DFT results

Compound, Symmetry, System, Theory, Fermi contact hyperfine coupling a_iso of ¹⁷O [MHz], ¹⁷O anisotropic hfi parameter (A∥ − a)/2 [MHz], ¹⁷O quadrupolar coupling constant CQ [MHz], η, Local spin population from Voronoi analysis [electrons], Atomic s spin population ρs (PAW sphere) [electrons]
monoclinic HfO2, "P21/c, monoclinic", "complex of Sc at the Hf position and W at the Hf position, charge +2, spin 1/2, about C1 symmetry, nucleus: O with 2 Hf at 2.14 to 2.25 Å and 1 Sc at 2.18 Å, with the most spin", HSE06, -44.8, -124, -14.8, 0.09, 0.844, 0.012